Q: What does DFT (r2SCAN) give for La3Ga5NbO14 [C2]?
A: The formation energy from the elements is -2.74 eV per atom.